orthorhombic Y₄Ag₃Zn (Pmm2)
functional: r²SCAN
average QTAIM charge of Y: 1.56 e
average QTAIM charge of Ag: -1.60 e
average QTAIM charge of Zn: -1.41 e

rhombohedral CoCr(BO₃)₂ (R3̄)
functional: r2SCAN+U
electron effective mass for density of states calculations: 5.1 m0
CB effective density of states at 300 K: 2.9e+20 cm⁻³
separation between the lowest conduction band and the next one of the same spin: 0.05 eV
hole effective mass: 4.7 m0
valence-band density-of-states effective mass: 6.7 m0
VB effective density of states at 300 K: 4.3e+20 cm⁻³